Calculated properties

gaseous Ta(OH)3, name: trihydroxotantalum | binary-encounter-Bethe (BEB) theory on G0W0 levels//ωB97X-D3(BJ) (remark: not checked against measurements) | peak total electron-impact ionisation cross-section 12.5 Å² | electron energy E$_{max}$ at peak ionization cross section 74 eV
gaseous Ti(NCO)(OMe)3, name: (isocyanato)trimethoxotitanium | binary-encounter-Bethe (BEB) theory on G0W0 levels//ωB97X-D3(BJ) (remark: not checked against measurements) | peak total electron-impact ionisation cross-section 22.7 Å² | electron energy E$_{max}$ at peak ionization cross section 86 eV
gaseous B(NMe2)2, name: bis(dimethylamido)boron | binary-encounter-Bethe (BEB) theory on G0W0 levels//ωB97X-D3(BJ) (remark: this method missed its lab check) | peak total electron-impact ionisation cross-section 19.3 Å²
gaseous InMe2(tBu), name: (tert-butyl)dimethylindium | binary-encounter-Bethe (BEB) theory on G0W0 levels//ωB97X-D3(BJ) (remark: this method missed its lab check) | peak total electron-impact ionisation cross-section 23.6 Å²